HSE06 gives the Ga-vacancy pair (Ga_{Zn}–V_{Zn}) in B4 ZnO (charge 0, spin 1/2, about C1 symmetry, nucleus: Zn with 4 O at 1.97 to 1.98 Å, 3.55 Å from the atom with the most spin) (remark: the isotropic part lacks core polarization) a ⁶⁷Zn principal hyperfine coupling constant (smallest in magnitude) of -1.58 MHz, an intermediate-magnitude principal value of the ⁶⁷Zn hyperfine tensor of -1.78 MHz and a ⁶⁷Zn A-tensor principal value (largest by magnitude) of -1.99 MHz.